First-principles data

Mo(110) surface with a 1/2 ML (2×1) oxygen overlayer in threefold sites, surface O atom (bonded to 3 Mo, and to Ru of the adsorbate; 0.1 Å above the adsorbate-free surface's top heavy atom) beside reacted (benzene)(1,3-cyclohexadiene)ruthenium (split into C6H8Ru (on Mo and O) and C6H6 (with no bond to the surface)), coverage 0.89 per nm² | r2SCAN+rVV10 (remark: other products may be lower) | minimum O–Mo bond length: 2.02 Å | max. O-Mo bond distance: 2.23 Å | O–Ru bond length to the adsorbate: 2.13 Å